Formula, Space group, System, Functional, Result
NiCdGa4Bi4, "C222, no. 21", 4.5 GPa, PBEsol, unit cell dimension a 6.358 Å; b lattice parameter 11.38 Å; unit-cell parameter c 6.169 Å; crystallographic density Dx 9.567 g/cm^3; avg. NN distance rNN 2.665 Å; minimum first-shell distance around Ni 2.577 Å
GST-124 (GeSb2Te4), -, ultrathin sheet, PBE, unit cell dimension a 4.266 Å; avg. NN distance rNN 2.989 Å; z_max − z_min of the atomic positions 11.16 Å